{"formula": "AlH2(EtCp) adsorbed on Al/Ni-terminated NiAl(110)", "xc": "RPBE//rev-vdW-DF2", "remark": "the same calculation in rev-vdW-DF2 missed its lab check on binding energies; some starts fell apart, so it may be short-lived", "harmonic-oscillator adsorption free energy at 10 Pa, 200 °C [eV]": 0.10, "harmonic-oscillator adsorption free energy at 10 Pa, 300 °C [eV]": 0.37, "harmonic-oscillator adsorption free energy at 10 Pa, 400 °C [eV]": 0.64}
{"formula": "SiCl2 adsorbed on Ni/Si-terminated NiSi(111)", "xc": "r²SCAN+rVV10//rev-vdW-DF2", "remark": "the same calculation in rev-vdW-DF2 missed its lab check on binding energies", "harmonic-oscillator adsorption free energy at 10 Pa, 200 °C [eV]": -1.48, "harmonic-oscillator adsorption free energy at 10 Pa, 300 °C [eV]": -1.22, "harmonic-oscillator adsorption free energy at 10 Pa, 400 °C [eV]": -0.96}
{"formula": "(CH3)3CNH2/Mo(321)", "xc": "RPBE//rev-vdW-DF2", "remark": "the same calculation in rev-vdW-DF2 missed its lab check on binding energies", "harmonic-oscillator adsorption free energy at 10 Pa, 200 °C [eV]": 0.72, "harmonic-oscillator adsorption free energy at 10 Pa, 300 °C [eV]": 0.99, "harmonic-oscillator adsorption free energy at 10 Pa, 400 °C [eV]": 1.25}
{"formula": "CH2NH* on Si-terminated Mo5Si3(110)", "xc": "optB88-vdW//rev-vdW-DF2", "remark": "the same calculation in rev-vdW-DF2 missed its lab check on binding energies", "harmonic-oscillator adsorption free energy at 10 Pa, 200 °C [eV]": -0.83, "harmonic-oscillator adsorption free energy at 10 Pa, 300 °C [eV]": -0.55, "harmonic-oscillator adsorption free energy at 10 Pa, 400 °C [eV]": -0.27}